Calculated properties

optB88-vdW predicts that bismuth incorporated on the iridium sublattice in A15 Nb3Ir (1 out of 8) has a density of states within about 0.4 eV of the Fermi energy of 0.835 states/eV per atom.
DFT (r2SCAN) predicts that copper incorporated on the magnesium sublattice in Mg3Pd2AuGa3 (space group P-62m) (1 out of 9) has a density of states within about 0.4 eV of the Fermi energy of 0.310 states/eV per atom.
SOGGA predicts that lead incorporated on the silver sublattice in AgAl6 (space group R-3m) (1 out of 4) has a density of states within about 0.4 eV of the Fermi energy of 0.362 states/eV per atom.
DFT (r2SCAN) predicts that NaCl-type gallium monophosphide has a density of states within about 0.4 eV of the Fermi energy of 0.439 states/eV per atom.
MACE-MPA-0 (machine-learned potential) predicts that a (10-10)-oriented surface of CuIn6Sb2 (space group P-62m) (film thickness 6.8 Å) has a γ_surf of 0.28 J/m².
SOGGA11 gives Ti3MnFe2 (space group P4/mmm) a density of states within about 0.4 eV of the Fermi energy of 0.688 states/eV per atom, a spin polarization around the Fermi energy of -10.82 % and a largest on-site spin moment of 0.317 μB.
DFT (r2SCAN) gives iron incorporated on the copper sublattice in TiNiCuZn (space group F-43m) (1 out of 8) a density of states within about 0.4 eV of the Fermi energy of 0.628 states/eV per atom.
PET-OMAD-S+D3(BJ) (machine-learned potential) predicts that InAlSe3 (space group R3m) has an isotropic shear modulus μ (Hill approximation) of 21.67 GPa, a VRH Young's modulus of 56.42 GPa, an elastic constant C11 of 96.05 GPa, an elastic constant C12 of 38.41 GPa, an elastic constant C13 of 26.15 GPa and an elastic constant C33 of 64.73 GPa.
DFT (r2SCAN) gives a (110)-oriented surface of B2 RhZn (film thickness 6.3 Å) an average distance from each atom to its closest neighbor of 2.554 Å, a z_max − z_min of the slab's atomic positions of 4.312 Å and a separation of the closest pair of atoms of 2.520 Å.
DFT-PBEsol gives Zn substituting for Al in ZrAuAl2 (space group P4/mmm) (1 in 16) a density of states within about 0.4 eV of the Fermi energy of 0.405 states/eV per atom.
r2SCAN+rVV10 gives Mg3AuAg2 (space group P4/mmm) a density of states within about 0.2 eV of the Fermi energy of 0.279 states/eV per atom.
DFT (r2SCAN) gives mercury incorporated on the aluminum sublattice (site 3 of 3) in In3Al3PAs5 (space group R3) (1 out of 6) an a of 7.172 Å, a unit cell dimension c of 20.61 Å, an average distance from the dopant site to its 4 nearest neighbors of 2.637 Å and a ΔV_atom/V_atom of 1.534 %.
r2SCAN+rVV10 gives MoBiO4 (space group Pnc2) a spin polarization around the Fermi energy of 92.68 % and a largest on-site spin moment of 0.549 μB.
hybrid DFT (HSE06) gives a (110)-oriented surface of Ti2TaMn (space group P4/mmm) (film thickness 12.6 Å) a calculated band gap of 0.00 eV.
DFT (r2SCAN) gives Sc2ZrPd (space group P4/mmm) an a of 3.317 Å, a unit cell dimension c of 7.542 Å, a mass per unit volume of 5.755 g/cm3, an average distance from each atom to its closest neighbor of 2.929 Å and a separation of the closest pair of atoms of 2.840 Å.
DFT-PBEsol gives IrNi5 (space group C2/m) a lowest optical-branch frequency at the BZ center (negative for an imaginary mode) of 146.0 cm⁻¹.